rubidium potassium sodium fluoride Rb₂K₃NaF₆ (space group C2) by PET-MAD-S 1.6 (machine-learned potential) -> highest zone-centre vibration of the computed cell 342.3 cm⁻¹